Calculations on N_O–N_O in tetragonal rutile stannic oxide (charge +2, spin 1, about C1 symmetry, nucleus: Sn with 5 O at 2.00 to 2.06 Å and 1 N at 2.26 Å, 3.17 Å from the atom with the most spin) with DD-PBE0 on HSE06 geometries (remark: the isotropic part lacks core polarization) yield a ¹¹⁹Sn isotropic hyperfine parameter of -282 MHz and a ¹¹⁹Sn dipolar hyperfine coupling T (A∥ = a_iso + 2T) of -18.4 MHz.